Computed values

We ran one-shot HSE06 on r2SCAN+rVV10 orbitals and geometries on a vacuum-separated HfO2 (001) slab containing 6 cation planes and constructed from the antipolar orthorhombic structure (space group Pbca) (indices referred to a 10.0 × 5.2 × 5.0 Å cell, in-plane lattice parameters optimized, as-cut areas used, clean surfaces) (remark: this method missed its lab check; the k-mesh can miss a band edge) and found that its ionisation energy (from the bulk band edge, mean of both faces) is 8.62 eV.

When a polar o-phase (Pca21) ZrO2 (111) film with 5 layers of metal ions and vacuum on both sides (1 by 2 cell, polar axis c, positive face takes up 1 OH⁻ and negative face an equal number of H⁺ per 92 Å² cell) is calculated with one-shot HSE06 on r2SCAN+rVV10 orbitals and geometries (remark: not checked against measurements; sensitive to the arrangement of H; the k-mesh can miss a band edge), the ionisation energy (polarization's positive face) is 6.70 eV, the ionisation energy (polarization's negative face) is 7.44 eV, the electron affinity (polarization's positive face) is 2.00 eV, the electron affinity (polarization's negative face) is 2.74 eV and the computed band gap (counting any surface states) is 4.70 eV.

When a polar o-phase (Pca21) Hf0.5Zr0.5O2 (110) film with 6 layers of metal ions and vacuum on both sides (polar axis: c, ordering: alternate Hf and Zr planes, adsorbates: none) is calculated with one-shot HSE06 on r2SCAN+rVV10 orbitals and geometries (remark: this method missed its lab check; the k-mesh can miss a band edge), the ionisation energy (from the bulk band edge, mean of both faces) is 6.92 eV.